compound; symmetry; case; theory; remark; surface energy [J/m²]; experimental value
orthorhombic SrSnO3(100) surface; No. 62; 5.8 Å film; rigid-ion Morse (force field); doubtful; 1.6; -
wurtzite AlAs(10-10) surface; -; 14.0 Å film; PBE; -; 0.6; -
SnPbSTe; Cm; (010) surface, 8.8 Å film; WC; doubtful: it includes the strain energy of another functional's geometry; 0.3; -
In2GaAl2As5(010) surface; No. 8; 4.1 Å film; MACE-MPA-0+D3(BJ) (machine-learned potential); -; 0.7; -
InGaPSb(11-20) surface; No. 160; 4.2 Å film; SevenNet-l3i5 (machine-learned potential); -; 0.3; -
ZnSiN2(11-20) surface; No. 166; 5.7 Å film; MACE-MPA-0 (machine-learned potential); -; 0.8; -
AlB2-type VB2; P6/mmm; (11-20) surface, 6.0 Å film; PBE; -; 3.2; -
rutile TiO2; P42/mnm; (110) surface, 12.9 Å film; Buckingham (force field); -; 1.8; TiO2 (rutile, P42/mnm): mean surface energy 2.2 J/m² (calorimetry)
dhcp Ag(0001) surface; -; 16.5 Å film; CHGNet 0.3.0 (machine-learned potential); -; 0.5; Ag (phase not stated): mean surface energy 1.12 J/m² (at melting point)
HfTiN2(010) surface; No. 59; 6.6 Å film; PBEsol; -; 1.5; -
corundum-type In2O3(0001) surface; No. 167; 7.3 Å film; PBEsol; -; 1.1; -
TiIrSi2(100) surface; No. 31; 7.9 Å film; PET-OMat-S (machine-learned potential); -; 1.3; -
NbWO4; Cmmm; (010) surface, 10.5 Å film; LDA; doubtful: it includes the strain energy of another functional's geometry; 1.6; -
TiNiSi4(101) surface; No. 123; 6.3 Å film; r2SCAN; -; 1.4; -
K4ZnAs2; R-3m; (11-20) surface, 8.5 Å film; r2SCAN; doubtful: it includes the strain energy of another functional's geometry; 0.3; -
RuNiGe2; P21; (100) surface, 4.8 Å film; r²SCAN+rVV10; -; 1.7; -
cotunnite-type CaH2; Pnma; (100) surface, 8.9 Å film; r²SCAN+D4; -; 0.7; -
TiGeSi(001) surface; No. 15; 4.4 Å film; PET-OMat-S (machine-learned potential); -; 1.4; -
TaInS2; P-6m2; (11-20) surface, 8.3 Å film; PET-MAD-S 1.6 (machine-learned potential); -; 1.1; -
Lu(11-20) surface; No. 194; 10.4 Å film; r2SCAN; -; 1.2; -
W3Mo2(010) surface; No. 69; 6.8 Å film; PBEsol; doubtful: it includes the strain energy of another functional's geometry; 3.6; -
theta-Al2O3(100) surface; No. 12; 17.4 Å film; PBE+D3; -; 0.9; Al2O3 (phase not stated): mean surface energy 0.905 J/m² (face)
GaSb(110) surface; -; 10.8 Å film; PBEsol+D3(BJ); doubtful: it includes the strain energy of another functional's geometry; 0.8; -
WC-type TaC(11-20) surface; -; 7.6 Å film; PBE; doubtful: it includes the strain energy of another functional's geometry; 2.6; TaC (phase not stated): mean surface energy 1.29 J/m² (1373 K)
Si4C(11-20) surface; No. 160; 7.0 Å film; PBEsol; -; 1.0; -
Ta2O5(010) surface; No. 65; 19.5 Å film; PBE; doubtful: it includes the strain energy of another functional's geometry; 0.6; -
LiNiO2(001) surface; No. 141; 6.3 Å film; PET-OMAD-S (machine-learned potential); -; 1.4; -
Cu2O(111) surface; No. 224; 7.3 Å film; r2SCAN; -; 1.0; -
L10 AuCu(110) surface; -; 12.0 Å film; LDA; doubtful: it includes the strain energy of another functional's geometry; 1.7; -
C14 Be2Fe(10-10) surface; No. 194; 10.8 Å film; PBEsol; -; 3.2; -
TiSiC2(10-10) surface; No. 186; 8.3 Å film; PET-OMat-S (machine-learned potential); -; 1.6; -
In2Ga2AlP5(11-20) surface; No. 160; 8.0 Å film; MACE-MPA-0 (machine-learned potential); -; 0.6; -